First-principles data

Crystal, Symmetry, Case, Functional, Remark, Result
FeMnNi3, No. 63, at 7.5 GPa, r2SCAN meta-GGA, -, longest distance from Mn to its first shell of neighbours 2.658 Å; change in volume -3.819 %
BaCa3Rh6Cu2, No. 160, -1.2% uniaxial strain along [0001], MACE-MPA-0 (machine-learned potential), -, "energy relative to the unstrained cell 1.056 meV/atom; uniaxial stress, positive in tension -1.523 GPa"
La2SiBr2, No. 166, -, rVV10, -, theoretical smallest direct gap 0.389 eV
Sr5Ag, P4/mmm, -2% biaxial strain in the (100) plane, DFT-LDA, -, "density of states within about 0.2 eV of the Fermi level 0.765 states/eV per atom; energy relative to the unstrained cell 5.595 meV/atom; mean in-plane stress, positive in tension -1.152 GPa"
ZrGa6, No. 225, -, PET-MAD-S 1.6 (machine-learned potential), -, longitudinal speed of sound in a polycrystal 4.512 km/s; transverse speed of sound in a polycrystal 2.626 km/s; elastic Debye temperature 328.0 K
In4BAs3Sb2, No. 8, -, MACE-MPA-0 (machine-learned potential), -, elastic Debye temperature 208.6 K
In2B2NAs3, No. 38, at 3 GPa, DFT (PBEsol), doubtful, density of states within about 0.2 eV of the Fermi level 0.462 states/eV per atom
LiLaTi2O6, No. 38, -, DFT (PBEsol), doubtful, hole mass (harmonic mean over directions) 1.302 m_e
hafnium(IV) nitride, No. 62, -, r2SCAN meta-GGA, -, formation energy -1.87 eV/atom
C2H10N2OSe3W, No. 14, on the lattice of C2H10N2OS3W, rVV10, -, theoretical band gap 1.79 eV
PbZnSe2, No. 26, -, MACE-MPA-0 (machine-learned potential), without LO-TO splitting, highest zone-center phonon frequency 194 cm-1
PbCu2O3, No. 65, -, DFT (PBEsol), without LO-TO splitting, highest zone-center phonon frequency 584 cm-1
HfMnAu6, C2/m, +1.2% uniaxial strain along [010], PET-OMat-S (machine-learned potential), -, volume 17.8 Å³/atom
Y3TiO, No. 221, on the lattice of Y3ZrO, SevenNet-l3i5 (machine-learned potential), -, longitudinal speed of sound in a polycrystal 4.555 km/s; transverse speed of sound in a polycrystal 2.264 km/s; elastic Debye temperature 269.1 K
MnZn2, No. 123, -, PET-OMat-S (machine-learned potential), not the ground state; without LO-TO splitting, highest zone-center phonon frequency 262 cm-1
Cr3MnSe8, No. 166, -1.5% biaxial strain in the (0001) plane, rev-vdW-DF2, -, "density of states within about 0.4 eV of the Fermi level 0.583 states/eV per atom; spin polarisation near the Fermi level 61.49 %; largest spin moment on one atom 2.914 μB; energy relative to the unstrained cell 2.859 meV/atom; mean in-plane stress, positive in tension -1.457 GPa"